First-principles data

We ran rVV10 on rhombohedral Sn2LiAs2 [R-3m, no. 166] and found that its speed of sound for longitudinal waves is 3.27 km s⁻¹, its transverse sound speed cT is 1.75 km s⁻¹ and its ΘD is 192 K.
When AlB2-type MgB2 [P6/mmm] is calculated with vdW-DF-cx, the speed of sound for longitudinal waves is 10.8 km s⁻¹, the transverse sound speed cT is 6.74 km s⁻¹ and the ΘD is 1014 K. Experimentally, MgB2 (P6/mmm) has a Debye temperature of 920 K (calorimetric, effective value from 300 K specific heat).